Calculated properties

When Ba1 N2 O4 Sr1 Ta2 [No. 8] is calculated with r2SCAN, the mean distance from Sr to its 12 nearest neighbours is 2.885 Å and the mean distance from Ba to its 12 nearest neighbours is 2.886 Å.

We ran r2SCAN on Ca1 Ga1 Ir1 O6 Sr1 [No. 8] and found that its mean distance from Sr to its 12 nearest neighbours is 2.763 Å and its mean distance from Ca to its 12 nearest neighbours is 2.755 Å.

When Ga1 Ir1 O6 Sr2 [No. 12] is calculated with r2SCAN, the mean distance from Sr to its 12 nearest neighbours is 2.777 Å.